| Compound | Space group | Theory | Absorptive part of the interband relative permittivity at 0.5 eV | Absorptive part of the interband relative permittivity at 0.75 eV | Absorptive part of the interband relative permittivity at 1 eV | Absorptive part of the interband relative permittivity at 1.25 eV | Absorptive part of the interband relative permittivity at 1.5 eV | Absorptive part of the interband relative permittivity at 2 eV |
|---|---|---|---|---|---|---|---|---|
| Ca2Mg5Zn2Al | P4/mbm | r²SCAN | 152 | 77 | 45 | 27 | 19 | 8.8 |